First-principles data

| formula | space group | method | result |
|---|---|---|---|
| Ba8Nb7O24 | P-3m1 | DFT (r2SCAN) | bulk modulus 141 GPa |
| CuPS | Pnma | DFT (r2SCAN) | density 4.05 g/cm³; signed distance to the hull of all other phases (positive above) 3 meV/atom; cohesive energy (E_coh) 3.71 eV atom⁻¹; density of states at the Fermi level 0.04 per eV per atom |
| anti-Ruddlesden-Popper Ca4Sb2O | I4/mmm | DFT (r2SCAN) | density 3.90 g/cm³; cohesive energy (E_coh) 4.18 eV atom⁻¹ |
| FeCo4Ga5 | P4/mmm | DFT (r2SCAN) | shear modulus G 87 GPa; Young's modulus 221 GPa |
| Mg3Cd2Se5 | I-4m2 | r²SCAN+rVV10 | mean atomic volume 27 Å³ per atom |
| cubic KZnF3 | - | r²SCAN+U, scaled to measurement | r²SCAN+U emission energy Eem of Mn²⁺ 2.07 eV |
| TiSnO4 | I4_1md | hybrid DFT (HSE06) | calculated bandgap 3.4 eV |
| BaCdAs2O7 | P-1 | hybrid DFT (HSE06) | calculated bandgap 4.7 eV |
| AgGe3Te4 | Pm | r²SCAN+rVV10 | heat of formation 0.0 eV atom⁻¹ |
| Gd2SbO2 | I4/mmm | DFT (r2SCAN) | bulk modulus 76 GPa |
| Sr5Zn6As8 | C2/m | DFT (r2SCAN) | mean atomic volume 24 Å³ per atom |
| CaIn2Se4 | R-3m | r²SCAN+rVV10 | density 4.77 g/cm³; signed distance to the hull of all other phases (positive above) 34 meV/atom; cohesive energy (E_coh) 3.73 eV atom⁻¹ |